Calculations on the reaction O-H* + Si2H6 → O-SiH3* + SiH4 on methylated a-SiO2 (SiOCH model) with 2.8 Si-CH3 and 1.4 OH per nm² (1.45 nm² cell) with r²SCAN+rVV10 (remark: one patch of a glass that a learned potential made; the slab may have a lower form) yield a q_Bader of the reacting O atom at the transition state of -1.56 e and a q_Bader of the reacting H atom at the transition state of 0.50 e. With r²SCAN+rVV10, we obtain for the reaction C4H7O2* + H* → C3H8 + CO2* at a full inhibitor layer of butanoic acid (bound by nPrCOOH + OH* → C4H7O2* + H2O; 5.0 per nm²) on amorphous HfO2 with 6.7 OH per nm² (1.19 nm² cell) (remark: one patch of a glass that a learned potential made) a q_Bader of the reacting O atom at the transition state of -1.26 e and a q_Bader of the reacting H atom at the transition state of 0.36 e. Calculations on the reaction Ru(tmm)(CO)3 → Ru(tmm)(CO)2* + CO (Ru(tmm)(CO)3 = tricarbonyl(trimethylenemethane)ruthenium) on a-Al2O3 (7.2 OH/nm²) (1.11 nm² cell) with r²SCAN+rVV10 (remark: one patch of a glass that a learned potential made; the slab has a lower form) yield a q_Bader of the reacting O atom at the transition state of -1.42 e, a q_Bader of the reacting Ru atom at the transition state of 0.91 e and a q_Bader of the reacting C atom at the transition state of 1.08 e.